First-principles data

compound & symmetry & theory & remark & energy of mixing from LiSbS2 and LiSbSe2 in the P21/m structure [meV/atom] \\
\hline
Li₂Sb₂SeS₃ & Pm & hybrid DFT (HSE06) & doubtful: it includes the strain energy of another functional's geometry & -1.510 \\
Li2Sb2Se3S & Pm & PW91 & doubtful: the cell and its end members may not have kept one structure & 10.04 \\